Crystal, Space group, Functional, rms atomic displacement of hafnium per Cartesian direction at 0 K [Å], rms atomic displacement of vanadium per Cartesian direction at 0 K [Å], rms atomic displacement of oxygen per Cartesian direction at 0 K [Å]
monoclinic HfO4V, "C2/m, monoclinic", r²SCAN+U, 0.028, 0.037, 0.058